low-density a-InGaZnO4 model with ρ = 5.53 g·cm⁻³, O atom (bonded to 1 In and 2 Ga at 1.83 to 2.11 Å), undefected host, quenched structure no. 5 by HSE06 on r2SCAN geometries (remark: such values missed their lab check; a learned potential made the glass) → ¹⁷O quadrupole coupling constant (C_Q) 5.98 MHz
bare GaN(10-10), C atom (in C2H6N; bonded to 3 H and N; one of 2 alike) of the adsorbed product of the step Hf(NMe2)4 → Hf(NMe2)3* + NMe2*, coverage 1.01 per nm² by r2SCAN ΔSCF on r2SCAN+rVV10 geometries (remark: not checked against measurements; the product may have lower forms) → shift of the carbon 1s binding energy from that of carbon bonded to 3 H and one N in tetrakis(dimethylamino)hafnium vapour -0.64 eV, initial-state C 1s binding energy shift (vs. C bound to 3 H and N in gaseous TDMAH) 0.77 eV, final-state contribution to the C 1s binding energy shift relative to C bonded to 3 H and N in gas-phase Hf(NMe2)4 -1.41 eV
HfCl + O⁺ + 2e⁻ channel in the electron ionization of gas-phase HfOCl by CCSD(T)//ωB97X-D3(BJ) (remark: not checked against measurements) → thermodynamic threshold energy at 0 K 20.95 eV
monoclinic hafnium oxide, P substituting for Hf, charge 0, spin 1/2, about C1 symmetry, nucleus: O with 1 P at 1.57 Å and 2 Hf at 2.22 to 2.26 Å, 1.57 Å from the atom with the most spin by PBEsol on HSE06 geometries (remark: this charge is never the stable one) → ¹⁷O A_iso -32.9 MHz, anisotropic ¹⁷O hyperfine coupling constant b (A∥ = a + 2b) -15.7 MHz, ¹⁷O quadrupolar coupling constant C_Q -5.19 MHz, N↑ − N↓ in the atom's Voronoi cell 0.089 electrons